Simulation summary

With GGA-PBEsol, we obtain for monoclinic PbHgTe2 in C2/m (biaxially strained by -2.4% in the (010) plane) a density of states within about 0.4 eV of the Fermi energy of 0.329 states/eV per atom, an E_strain of 6.913 meV atom⁻¹ and an average in-plane stress (tensile positive) of -1.505 GPa.